DFT results

DFT (r2SCAN) run on NaPd5Si2 [I4/mmm], (114) surface finished: E_vac − EF = 4.35 eV
G0W0@HSE06 with spin-orbit coupling run on In2Te2Se [R-3m, #166] finished: E_inv (G0W0, negative for inverted bands) = 0.20 eV, energy margin of the topological classification (G0W0) = 0.20 eV